DFT results

DFT (PBEsol) run on SrB2PtO6 (R-3), -1.2% biaxial strain in the (0001) plane finished: electron effective mass = 2.48 m0
r2SCAN+rVV10 run on K2ZrTiO6 (No. 8), uniaxial strain ε = +1.6% along [100] finished: electron effective mass = 1.63 m0
DFT (PBEsol) run on Ag2TlNbO4 (No. 121) finished: electron effective mass = 0.63 m0
r2SCAN meta-GGA run on Ba4SbTe2I (No. 139) (remark: doubtful) finished: electron effective mass = 0.36 m0
HLE16 run on Ga2B2N3P (R3m) finished: electron effective mass = 0.30 m0
mTASK run on Li2TaBiO6 (No. 146) finished: electron effective mass = 0.63 m0
DFT-LDA run on WSe2 (P-6m2), +5.4% shear strain between [11-20] and [1-100] (remark: doubtful) finished: electron effective mass = 0.54 m0
HSE06+D3 run on Ge2H6O2S (Cmcm), -0.75% uniaxial strain along [010] finished: electron effective mass = 0.77 m0